Simulation summary

m-HfO₂, F–Nb complex (Fᵢ–Nb(Hf)), charge -1, spin 1/2, about C1 symmetry, nucleus: Nb with 7 O at 2.02 to 2.35 Å and 1 F at 2.50 Å, part of the defect and with the most spin | r²SCAN on HSE06 geometries (remark: transition-metal guests' couplings missed their lab check; much of the isotropic part may be the PAW potential's error; the PAW potential put a test molecule's isotropic part far off; the orbital term is left out, and may be large; in a test radical the isotropic part was over 25% off the all-electron value) | ⁹³Nb Fermi contact hyperfine coupling a_iso: -308 MHz